Formula  Symmetry  Functional  Remark  Excess enthalpy over a mechanical mixture of I-42m BeCu2Cl4 and I-42m BeCu2Br4 [meV atom⁻¹]
BeCu2Br2Cl2  Fmm2  r2SCAN+D4  doubtful: it includes the strain energy of another functional's geometry  2.252
BeCu2BrCl3  Cm  HSE  doubtful: it includes the strain energy of another functional's geometry  2.007